{"formula": "L12 FePd3", "sg": "Pm-3m", "case": "no spin", "xc": "r²SCAN", "DOS within ~0.4 eV of E_F [states/eV per atom]": 2.070, "E − E_FM (reference started ferromagnetic) [meV per Fe atom]": 2331}
{"formula": "ordered WGe₀.₇₅Si₁.₂₅", "sg": "Cm", "case": "+2.4% biaxial strain in the (010) plane", "xc": "PBEsol", "DOS within ~0.4 eV of E_F [states/eV per atom]": 0.209, "strain-induced change in total energy [meV/atom]": 25.24, "mean in-plane stress σ_∥ (positive = tensile) [GPa]": 11.29}
{"formula": "La₄FeCuCo₂Ge₈", "sg": "Cm", "case": "at 7.5 GPa", "xc": "r²SCAN", "DOS within ~0.4 eV of E_F [states/eV per atom]": 0.483}
{"formula": "C14H8CuP6O2", "sg": "P-1", "case": "at 3 GPa", "xc": "HSE06+D3(BJ)", "DOS within ~0.4 eV of E_F [states/eV per atom]": 0.071}
{"formula": "Si₈Ge₃C₃Sn₂", "sg": "Pm", "xc": "WC", "DOS within ~0.4 eV of E_F [states/eV per atom]": 0.133}
{"formula": "Pt₂Co₃Ni₂Al₇", "sg": "P2/m", "case": "+4.5% shear strain between [010] and [100]", "xc": "PBEsol+SOC", "DOS within ~0.4 eV of E_F [states/eV per atom]": 0.519, "highest spin moment of any atom [Bohr magnetons]": 0.526, "maximum absolute local orbital moment [Bohr magnetons]": 0.021}
{"formula": "Rh₈Li₃ZnGe₄", "sg": "I4/mmm", "xc": "HSE06", "DOS within ~0.4 eV of E_F [states/eV per atom]": 0.194}
{"formula": "Ti₃MoPd₂", "sg": "P3̄m1", "case": "at 4 GPa", "xc": "PBEsol", "DOS within ~0.4 eV of E_F [states/eV per atom]": 0.976}
{"formula": "Fe3Pt2Pd", "sg": "Imma", "case": "spins ferromagnetic", "xc": "PBEsol", "DOS within ~0.4 eV of E_F [states/eV per atom]": 0.767, "DOS spin polarization near E_F [%]": -38.06, "highest spin moment of any atom [Bohr magnetons]": 2.872}
{"formula": "Hf₃Ti₃Ru₄Ir₂", "sg": "P4/mmm", "xc": "PBEsol", "DOS within ~0.4 eV of E_F [states/eV per atom]": 0.707, "Voigt–Reuss–Hill shear modulus [GPa]": 87.08, "modulus of elasticity (Hill average) [GPa]": 231.2, "C11 [GPa]": 343.9, "C12 [GPa]": 161.6, "C13 [GPa]": 156.3}
{"formula": "Ir₅Co", "sg": "Amm2", "case": "spins up-down-up-down", "xc": "AM05", "DOS within ~0.4 eV of E_F [states/eV per atom]": 1.306, "highest spin moment of any atom [Bohr magnetons]": 0.899}
{"formula": "MgLaIrGe₂", "sg": "C2", "xc": "r²SCAN", "DOS within ~0.4 eV of E_F [states/eV per atom]": 0.410, "relative energy E_rel (reference: I4̄m2 ordering) [meV/atom]": 14.75}